## trigonal PbCuNiF$_{6}$ (P$\bar{3}$1c, trigonal)
HSE results
maximum absolute local magnetic moment on Ni (atomic-sphere integration): 1.75 μB
maximum absolute local magnetic moment on Cu (atomic-sphere integration): 0.83 μB

## tetragonal La$_{2}$NiZn$_{3}$Ge$_{4}$ (P$\bar{4}$m2, tetragonal)
r²SCAN results
crystal density: 7.19 g/cm3

## orthorhombic La$_{2}$CoCuAu (Cmcm, orthorhombic)
r²SCAN results
product of resistivity and electron mean free path along the least favourable axis: 25.8 ×10⁻¹⁶ Ω m²
current spin polarisation P: 15 %

## orthorhombic LiSn$_{2}$Br$_{6}$ (Pnnm, orthorhombic)
r2SCAN+rVV10 results
ε$_{2}$^inter(3 eV): 1.7
ε$_{2}$^inter(5 eV): 4.2

## tetragonal CaAgZnSn$_{2}$ (I$\bar{4}$m2, tetragonal)
r²SCAN results
crystal density: 6.23 g/cm3

## CaCo4Ge6 (I-42m)
r²SCAN results
reflectivity at 450 nm: 49 %
reflectivity at 550 nm: 53 %
reflectivity at 633 nm: 51 %
reflectivity at 650 nm: 50 %

## tetragonal Nb$_{9}$Mn$_{4}$Ge (I4/mcm, tetragonal)
r²SCAN results
shortest Mn–Mn distance: 2.55 Å
shortest Ge–Ge distance: 2.58 Å
shortest Nb–Nb distance: 2.58 Å

## triclinic CsPuSiS$_{4}$ (P$\bar{1}$, triclinic)
HSE results
computed smallest direct gap: 2.92 eV

## chalcocyanite (copper sulphate)
r²SCAN results
modulus of elasticity in shear: 36.3 GPa
Young's modulus (Y): 92.9 GPa
Poisson's ratio ν: 0.28
crystal density: 3.89 g/cm3
bulk modulus B: 66.0 GPa
universal anisotropy index A^U: 0.50
experiment: density 3.89 g/cm³ (chalcocyanite, calculated from the cell, X-ray cell)

## Rb2ScPu3O12 (C2)
r²SCAN results
conduction-band effective mass: 7.60 m0

## monoclinic BiAlSe$_{2}$ (C2/c, monoclinic)
r2SCAN+rVV10 results
K$_{0}$: 66 GPa

## monoclinic CoCrTe$_{4}$ (P2/m, monoclinic)
r2SCAN+rVV10 results
remark: metallic, and in good metals electrons carry most of the heat
Pugh's ductility index (B/G): 2.58
speed of longitudinal sound waves: 3.11 km s⁻¹
transverse sound velocity: 1.57 km s⁻¹
Debye velocity: 1.76 km s⁻¹
θ$_{D}$: 181 K
lower limit of lattice thermal conductivity: 0.42 W/(m·K)

## tetragonal PuIn (P4/mmm, tetragonal)
r²SCAN results
average volume per atom: 26.0 Å3/atom

## monoclinic NbWMo$_{3}$ (C2/m, monoclinic)
r²SCAN results
shortest Mo–Mo distance: 2.72 Å
nearest-neighbour bond length d(W–Mo): 2.72 Å
nearest-neighbour bond length d(Nb–Mo): 2.76 Å

## rhombohedral Rb$_{6}$S$_{6}$U (R$\bar{3}$)
r2SCAN+rVV10 results
V$_{zz}$(S): 2.05 ×10²¹ V/m²
EFG asymmetry parameter η at the S site: 0.59
absolute value of eQV_zz/h at the sulfur nucleus: 3.44 MHz
highest-frequency S NQR line: 1.81 MHz

## Ga2BiAs (P-4m2)
r2SCAN+rVV10 results
absolute value of eQV_zz/h at the bismuth nucleus: 74.2 MHz
highest-frequency Bi NQR line: 12.4 MHz
V$_{zz}$(As): -2.70 ×10²¹ V/m²
EFG asymmetry parameter η at the As site: 0.00
absolute value of eQV_zz/h at the arsenic nucleus: 20.3 MHz
highest-frequency As NQR line: 10.2 MHz

## monoclinic Ti$_{5}$VC$_{4}$ (C2/m, monoclinic)
r²SCAN results
electron occupation of the 3d subshell per titanium atom: 2.8
titanium 3d band centre (filled states only, Fermi level at zero): -2.52 eV
electron occupation of the 3d subshell per vanadium atom: 3.7
vanadium 3d band centre (filled states only, Fermi level at zero): -3.17 eV
electron occupation of the 2p subshell per carbon atom: 3.4
carbon 2p band centre (filled states only, Fermi level at zero): -3.75 eV

## tetragonal BaIn$_{3}$Ge (I4mm, tetragonal)
r²SCAN results
real part ε$_{1}$ of the complex permittivity for 633 nm light: -2.1
imaginary part of the relative permittivity at 633 nm: 27

## tetragonal TiPt$_{3}$Zn$_{2}$ (P4/mmm, tetragonal)
r²SCAN results
formation energy per atom: -0.78 eV atom⁻¹

## orthorhombic CsLa$_{2}$CuSe$_{4}$ (Cmcm, orthorhombic)
r2SCAN+rVV10 shifted to the HSE06 gap results
refractive index n along [100] at λ = 589 nm: 2.67
refractive index n$_{b}$ at 589 nm: 2.56
refractive index n in the crystallographic c direction at λ = 589 nm: 2.76

## Mg2HfZrN4 (P2/m)
r²SCAN results
stiffness coefficient c$_{44}$: 148 GPa
stiffness coefficient c$_{55}$: 115 GPa
stiffness coefficient c$_{66}$: 134 GPa
stiffness coefficient c$_{15}$: 31.8 GPa
stiffness coefficient c$_{25}$: -37.9 GPa
stiffness coefficient c$_{35}$: -32.1 GPa

## cubic MnRuRhZn (F$\bar{4}$3m, cubic)
r²SCAN results
nearest-neighbour bond length d(Mn–Rh): 2.58 Å
nearest-neighbour bond length d(Mn–Ru): 2.58 Å
nearest-neighbour bond length d(Ru–Zn): 2.58 Å

## CaCuIn (Pnma)
r²SCAN results
absolute value of eQV_zz/h at the copper nucleus: 20.8 MHz
highest-frequency Cu NQR line: 10.5 MHz
V$_{zz}$(In): -7.09 ×10²¹ V/m²
EFG asymmetry parameter η at the In site: 0.73
absolute value of eQV_zz/h at the indium nucleus: 132 MHz
highest-frequency In NQR line: 21.1 MHz

## orthorhombic La$_{6}$Y$_{5}$Mg (Immm, orthorhombic)
r²SCAN results
stiffness coefficient c$_{11}$: 50.3 GPa
stiffness coefficient c$_{12}$: 30.1 GPa
stiffness coefficient c$_{13}$: 10.9 GPa
stiffness coefficient c$_{22}$: 40.5 GPa
stiffness coefficient c$_{23}$: 27.1 GPa
stiffness coefficient c$_{33}$: 53.1 GPa

## TlH2SCl (Pmma)
r2SCAN+rVV10 results
computed energy band gap: 3.18 eV

## monoclinic La$_{2}$NIBr$_{2}$ (C2/m, monoclinic)
r2SCAN+rVV10 results
formation energy per atom: -2.07 eV atom⁻¹

## hexagonal RbAu$_{5}$ (P6/mmm, hexagonal)
r²SCAN results
formation energy per atom: -0.21 eV atom⁻¹

## tetragonal Ti$_{2}$NbAuC (P4/mmm, tetragonal)
r²SCAN results
wavelength of the reflectance dip: 410 nm
R at the reflectance dip: 43 %

## tetragonal Zr$_{2}$TiIr$_{9}$ (P4/mmm, tetragonal)
r²SCAN results
plasma energy: 5.52 eV
rms band velocity at the Fermi level: 5.15 ×10⁵ m/s
λ × ρ$_{0}$: 9.13 ×10⁻¹⁶ Ω m²
lowest Drude plasma frequency: 5.06 eV
largest principal plasma frequency: 5.74 eV
electrical resistivity times electron mean free path (ρ·λ) for transport along the best axis: 8.48 ×10⁻¹⁶ Ω m²

## hexagonal Ca$_{3}$CrN$_{3}$ (P6$_{3}$/m, hexagonal)
r²SCAN results
nearest-neighbour bond length d(Cr–N): 1.72 Å
nearest-neighbour bond length d(Ca–N): 2.50 Å

## LaIrIn4 (Pmma)
r²SCAN results
mean net atomic charge of La from Bader analysis: 1.39 e
mean net atomic charge of Ir from Bader analysis: -1.44 e
mean net atomic charge of In from Bader analysis: 0.01 e

## NiMnTeO6 (P42nm)
r2SCAN+U shifted to the HSE06 gap results
n(0): 2.49
optical dielectric constant: 6.19
real refractive index (589 nm): 2.78
Δn (long-wavelength limit): 0.109
birefringence at 589 nm: 0.225
photon energy at which the direct absorption coefficient reaches 1 μm⁻¹: 1.83 eV